DFT results

Within PBEsol, Ta2LiCsO6 (Fm-3m, cubic) is found to have a Debye temperature from elastic wave velocities of 560.9 K.
Within PBE, InBiN2 (P4/mmm, tetragonal) is found to have a Debye temperature from elastic wave velocities of 365.1 K.
Within GFN1-xTB (tight binding), Ga5InP6 (Cm, monoclinic) is found to have a Debye temperature from elastic wave velocities of 359.3 K.
Within PBEsol, In3PAs2 (Imm2, orthorhombic) (remark: doubtful) is found to have a Debye temperature from elastic wave velocities of 249.6 K.
Within PET-OMat-S (machine-learned potential), In2AlP2Sb (Imm2) is found to have a Debye temperature from elastic wave velocities of 277.5 K.
Sn3GeO8 (Cmmm, orthorhombic) was studied in r2SCAN, where its Debye temperature from elastic wave velocities equals 593.2 K.
Ga6N5P (Cm, monoclinic) was studied in MACE-MPA-0 (machine-learned potential), where its Debye temperature from elastic wave velocities equals 491.7 K.
In the lab, Si (diamond, Fd-3m) shows a Debye temperature of 650 K (0 K). hexagonal diamond silicon (P63/mmc, hexagonal) was studied in r2SCAN, where its Debye temperature from elastic wave velocities equals 652.8 K.
In2GaAlS6 (P-6m2) was studied in PBE+D3(BJ)-ATM, where its Debye temperature from elastic wave velocities equals 325.9 K.
CdFe2O4 (I41/amd) was studied in PBEsol, where its Debye temperature from elastic wave velocities equals 369.8 K.
Experiment gives Co (Fm-3m) a Debye temperature of 410 K (cubic). Within r2SCAN, cobalt (Fm-3m, cubic) is found to have a Debye temperature from elastic wave velocities of 513.0 K.
Al2GaScO6 (R3, rhombohedral) was studied in PBE, where its Debye temperature from elastic wave velocities equals 733.2 K.
Within LDA, AlInPSb (Pmm2, orthorhombic) (in the InGaPSb lattice) is found to have a Debye temperature from elastic wave velocities of 291.6 K.
AlGaSb2 (P-4m2, tetragonal) was studied in LDA, where its Debye temperature from elastic wave velocities equals 274.1 K.
Mo2HfN3 (C2/m, monoclinic) was studied in PBEsol, where its Debye temperature from elastic wave velocities equals 660.8 K.
Within PBEsol, lanthanum niobate (P2/c, monoclinic) (in the YNbO4 lattice) is found to have a Debye temperature from elastic wave velocities of 471.8 K.
As measured, Ti (P63/mmc) has a Debye temperature of 420 K (α, calorimetric). Within PBE, alpha-titanium is found to have a Debye temperature from elastic wave velocities of 360.7 K.
Within r2SCAN, SnSi5 (P3m1, trigonal) is found to have a Debye temperature from elastic wave velocities of 492.9 K.
Within PBEsol, HgLi2GeO4 (C2221, orthorhombic) is found to have a Debye temperature from elastic wave velocities of 282.4 K.
Rb2Ca2Cl5Br (Cmmm) was studied in PBEsol, where its Debye temperature from elastic wave velocities equals 221.6 K.
AlGaPSb (Pm, monoclinic) was studied in PET-OMat-S (machine-learned potential), where its Debye temperature from elastic wave velocities equals 330.4 K.
Within PET-OMat-S+D3(BJ) (machine-learned potential), Ga5PAs4 (Cm, monoclinic) is found to have a Debye temperature from elastic wave velocities of 330.2 K.
HfZn2Al (P4/mmm) (on the lattice of HfZn2Ga) was studied in PBEsol, where its Debye temperature from elastic wave velocities equals 389.6 K.
Al2PtTi (Fm-3m, cubic) was studied in PBEsol, where its Debye temperature from elastic wave velocities equals 361.1 K.